{"compound": "ZrSiO4", "space_group": "I41/amd", "system": "Al on Si's site next to interstitial H, charge +1, spin 1/2, about C1 symmetry, nucleus: Si with 4 O at 1.62 to 1.63 Å, 3.44 Å from the atom with the most spin", "method": "HSE06", "remark": "the isotropic part lacks core polarization", "smallest-magnitude principal value of the ²⁹Si hyperfine tensor [MHz]": 1.59, "²⁹Si principal hyperfine coupling constant (intermediate in magnitude) [MHz]": 2.59, "²⁹Si HF tensor principal value Aii (largest in magnitude) [MHz]": 2.73}
{"compound": "diamond cubic Si", "space_group": "Fd-3m", "system": "Au on Si's site next to Ge on Si's site, charge 0, spin 3/2, about C3v symmetry, nucleus: Si with 3 Si at 2.34 Å and 1 Au at 2.42 Å, 2.42 Å from the atom with the most spin, mean of 3 alike", "method": "HSE06", "remark": "the ground state is unsure; the isotropic part lacks core polarization", "smallest-magnitude principal value of the ²⁹Si hyperfine tensor [MHz]": -22.7, "²⁹Si principal hyperfine coupling constant (intermediate in magnitude) [MHz]": -22.8, "²⁹Si HF tensor principal value Aii (largest in magnitude) [MHz]": -57.2}
{"compound": "4H-SiC", "space_group": "P63mc", "system": "Mg substituting for Si next to S substituting for C, 4H polytype, charge +1, spin 1/2, on the quasi-cubic site of C and the quasi-cubic site of Si, about C1 symmetry, nucleus: Si with 4 C at 1.87 to 1.91 Å, 1.87 Å from the atom with the most spin", "method": "HSE06", "remark": "the isotropic part lacks core polarization", "smallest-magnitude principal value of the ²⁹Si hyperfine tensor [MHz]": 24.6, "²⁹Si principal hyperfine coupling constant (intermediate in magnitude) [MHz]": 25.2, "²⁹Si HF tensor principal value Aii (largest in magnitude) [MHz]": 26.0}
{"compound": "m-ZrO2", "system": "Si substituting for Zr next to Y substituting for Zr, charge 0, spin 1/2, about C1 symmetry, nucleus: Si with 4 O at 1.63 to 1.69 Å, part of the defect, 3.23 Å from the atom with the most spin", "method": "HSE06", "remark": "a lower, rearranged state exists; the isotropic part lacks core polarization", "smallest-magnitude principal value of the ²⁹Si hyperfine tensor [MHz]": 0.21, "²⁹Si principal hyperfine coupling constant (intermediate in magnitude) [MHz]": 1.03, "²⁹Si HF tensor principal value Aii (largest in magnitude) [MHz]": 1.09}